DFT results

[r2SCAN+rVV10] α-cristobalite SiO2(101) terminated by 4.9 non-geminal single silanol groups per nm², reaction O-Fe(C5H5)* + HCOOH → O-Fe(O2CH)* + CpH (co-reactant's ligand exchange; following O-H* + FeCp2 → O-Fe(C5H5)* + CpH; the grafted Fe is bonded to one O and one OH of the surface), 1.63 nm² surface cell: Bader charge on the reacting Fe atom in the transition state = 1.39 e, Bader charge on the reacting H atom in the transition state = 0.43 e